{"formula": "ScGa3Se4Te2", "sg": "C2", "xc": "BEEF-vdW", "remark": "doubtful: the cell and its end members may not have kept one structure", "ΔH_mix relative to Sc₂Se₂Te (Immm) and Ga₂Se₂Te (Immm) [meV/atom]": 50.73}